Si(100)-(2×1), with one H on each dimer atom, reaction Si-H* + SiH3Me → Si-SiH2Me* + H2 (ligand exchange on a hydrogen-ended surface), 1.18 nm² cell by r2SCAN+rVV10 -> Δμ⊥ per cell (TS minus unreacted surface, positive toward vacuum) 0.10 e Å, outward dipole of the supercell after the reaction and removal of any gaseous by-product, minus that of the pre-reaction surface 0.11 e Å
amorphous SiO₂ with an areal fluorine density of 4.1 atoms/nm², etch step (*O)3SiF + HF(g) + HF(g) → (*O)2SiF2 + *OH + HF(g) (HF breaking the Si-O back bond, with a second HF as the proton's relay), at the Si that starts bonded to F at 1.56, O at 1.61, O at 1.62 and O at 1.64 Å, whose 1.64 Å bond breaks, 1.45 nm² cell by r2SCAN+rVV10 (remark: one patch of a glass that a learned potential made; one site of one small amorphous model; the surface is metastable, as it has a lower form) -> Δμ⊥ per cell (initial surface → TS, outward positive) -0.14 e Å, Δμ⊥ per cell (outward positive, post-step minus pre-step surface, any gas product gone) -0.02 e Å